## Br/Si(100)-(2×1) (two Br per dimer, one on each atom), one impact of a neutral 25 eV Ne atom, incident along the normal, aimed at a point 0.1 Å from the highest Si atom, on a line that passes 0.77 Å from Br 2.1 Å above the top and 0.10 Å from Si at the top, slab at 0 K
RPBE on r2SCAN geometries results
remark: not checked against measurements; one trajectory, not a mean
ΔE from the pre-impact slab and free projectile to the relaxed slab and everything that left it, at rest: 3.21 eV

## non-crystalline SiO2 having 1.4 free OH groups per nm² of surface, one impact of a neutral 50 eV Ar atom, incident at 30° from the normal, on a line that passes 1.65 Å from O 0.6 Å below the top and 1.90 Å from Si 1.2 Å below the top, slab at 0 K
DFT (r2SCAN) results
remark: not checked against measurements; one trajectory, not a mean; a learned potential made the glass
ΔE from the pre-impact slab and free projectile to the relaxed slab and everything that left it, at rest: 4.81 eV